Computed values

| compound | symmetry | case | functional | result |
|---|---|---|---|---|
| cubic ZnS | - | +2% (001) biaxial strain, out-of-plane dimension fixed | PBEsol | energy relative to the unstrained cell 7.304 meV/atom; mean in-plane stress, positive in tension 3.163 GPa |
| wurtzite ZnO | P63mc | +1.2% biaxial strain in the (0001) plane | PET-MAD-S 1.6 (machine-learned potential) | energy relative to the unstrained cell 2.337 meV/atom; mean in-plane stress, positive in tension 2.622 GPa |
| β-Li₃N | - | uniaxial strain ∥ [1-100]: +1.5% | WC | energy relative to the unstrained cell 0.578 meV/atom; uniaxial stress, positive in tension 1.358 GPa |
| GaAs | - | -1.5% (111) biaxial strain | PBE | energy relative to the unstrained cell 5.307 meV/atom; mean in-plane stress, positive in tension -2.322 GPa |